DFT results

HfP$_2$Sc$_2$ (P4/mbm), Se$_\text{P}$ defect, 1 in every 16 substituted; hybrid DFT (HSE06) (remark: doubtful: it includes the strain energy of another functional's geometry); substitution energy: 0.26 eV
LaIr2B2N (I4/mmm), Pb substituting for Ir, 1 in 10; hybrid DFT (HSE06); substitution energy: 4.76 eV
HgRb$_6$S$_4$ (P6$_3$mc), P$_\text{S}$ defect (8-fold site), 1 in every 16 substituted; DFT (r2SCAN); substitution energy: 2.83 eV
Ag2CdSnS4 (Pmn21), Pb substituting for Ag, 1 in 8; SevenNet-0 (machine-learned potential); substitution energy: -0.44 eV